Task: estimate the DFT (PBEsol) result for ZnCd3SSe2Te (space group Cm) (remark: without LO-TO splitting).
Answer: top zone-centre optical mode 266 cm^-1

Q: What does DFT (PBEsol) give for Nb$_3$Ta$_2$TiC$_3$ (space group R3) (remark: without LO-TO splitting)?
A: The top zone-centre optical mode is 675 cm^-1.

Task: estimate the HSE06 hybrid DFT result for CdPb$_3$S$_2$Se$_2$ (space group R3m) (-4.5% uniaxial deformation along [11$\bar{2}$0], cell otherwise fixed) (remark: without LO-TO splitting).
Answer: top zone-centre optical mode 253 cm^-1

Q: What does PET-MAD-S 1.6 (machine-learned potential) give for Ba2N2F (space group C2/c) (remark: without LO-TO splitting)?
A: The top zone-centre optical mode is 1311 cm^-1.

Q: What does HSE06 hybrid DFT give for Au$_2$MgSr (space group P4/mmm) (remark: without LO-TO splitting)?
A: The top zone-centre optical mode is 194 cm^-1.

Q: What does r2SCAN meta-GGA give for FeNb$_5$ (space group P4/mmm) (+1.6% biaxial strain parallel to (001), zero out-of-plane strain) (remark: without LO-TO splitting)?
A: The top zone-centre optical mode is 226 cm^-1.

Q: What does HSE06+D3 give for PtZr$_2$S$_6$ (space group P$\bar{3}$m1) ([1$\bar{1}$00] axis strained uniaxially by +2%) (remark: without LO-TO splitting)?
A: The top zone-centre optical mode is 367 cm^-1.

Task: estimate the r2SCAN meta-GGA result for AuLiCs$_2$F$_6$ (space group I4/mmm) (under +2.25% shear between [110] and [001]) (remark: without LO-TO splitting).
Answer: top zone-centre optical mode 595 cm^-1

Q: What does MACE-MPA-0 (machine-learned potential) give for ordered YSc$_{0.5}$In$_{0.5}$N$_2$ (space group P4/mmm) (remark: without LO-TO splitting)?
A: The top zone-centre optical mode is 468 cm^-1.

Task: estimate the AM05 result for AuGaTe2 (space group I-42d) (remark: without LO-TO splitting).
Answer: top zone-centre optical mode 205 cm^-1

Q: What does DFT (PBEsol) give for MoPtAl2 (space group P4/mmm) (remark: without LO-TO splitting)?
A: The top zone-centre optical mode is 364 cm^-1.

Task: estimate the DFT (PBEsol) result for ZnBaH$_2$O$_2$At$_2$ (space group Cm) (remark: without LO-TO splitting).
Answer: top zone-centre optical mode 3575 cm^-1

Task: estimate the DFT (PBEsol) result for La6MoO12 (space group R-3) (at 6 GPa) (remark: without LO-TO splitting).
Answer: top zone-centre optical mode 738 cm^-1

Task: estimate the MACE-MPA-0 (machine-learned potential) result for Na2TaNbO6 (space group Imm2) (remark: without LO-TO splitting).
Answer: top zone-centre optical mode 927 cm^-1

Task: estimate the DFT (PBEsol) result for MgGa3 (space group Pm-3m) (remark: without LO-TO splitting).
Answer: top zone-centre optical mode 230 cm^-1

Task: estimate the DFT (PBEsol) result for In$_4$Cu$_2$Ni (space group R$\bar{3}$m) (under biaxial strain of +3% in the (0001) plane) (remark: without LO-TO splitting).
Answer: top zone-centre optical mode 255 cm^-1

Task: estimate the r2SCAN meta-GGA result for TaCrC (space group P3m1) (+0.75% biaxial strain in the (11-20) plane) (remark: without LO-TO splitting).
Answer: top zone-centre optical mode 657 cm^-1

Q: What does DFT (PBEsol) give for InAsO$_4$ (space group Cmcm) (remark: without LO-TO splitting)?
A: The top zone-centre optical mode is 873 cm^-1.

Q: What does MACE-MPA-0 (machine-learned potential) give for Zr5Ga (space group P4/mmm) (remark: without LO-TO splitting)?
A: The top zone-centre optical mode is 162 cm^-1.

Q: What does r2SCAN meta-GGA give for tetragonal PbBaO$_3$ (space group I4/mcm) (under biaxial strain of +2% in the (100) plane) (remark: without LO-TO splitting)?
A: The top zone-centre optical mode is 589 cm^-1.

Q: What does PET-OMat-S (machine-learned potential) give for CoSi$_2$ (space group P4/mmm) (remark: without LO-TO splitting)?
A: The top zone-centre optical mode is 503 cm^-1.

Task: estimate the r²SCAN+D3(BJ) result for RbHS (space group Cmcm) (under biaxial strain of +2% in the (001) plane) (remark: without LO-TO splitting).
Answer: top zone-centre optical mode 2641 cm^-1

Q: What does r2SCAN meta-GGA give for alpha-Mg$_2$C$_3$ (under biaxial strain of -1.2% in the (001) plane) (remark: without LO-TO splitting)?
A: The top zone-centre optical mode is 1769 cm^-1.

Task: estimate the rVV10 result for GeNb$_3$C$_3$Sn (space group Pmm2) (+1.5% biaxial strain parallel to (001), zero out-of-plane strain) (remark: without LO-TO splitting).
Answer: top zone-centre optical mode 604 cm^-1